Crystal, Symmetry, Case, Functional, ¹¹⁹Sn isomer shift [mm/s]
Sn2EuCl6, No. 189, -, "r2SCAN+rVV10, calibrated", 4.33
SnI2Cl6, No. 87, element: Sn, "r2SCAN, calibrated", 0.97
Cu2MgSnSe4, I-42m, element: Sn, "r2SCAN+rVV10, calibrated", 1.85